Computed values

DFT-r2SCAN predicts that Mg on In's site next to a vacancy of O in bixbyite In2O3 (space group Ia-3) (charge +1, on the In site with 6 O at 2.13 to 2.23 Å) (remark: such values missed their lab check, which had only other elements) has an initial-state In 3d core-level binding energy shift relative to the pristine crystal for an atom 4.2 Å from the defect center of 0.06 eV.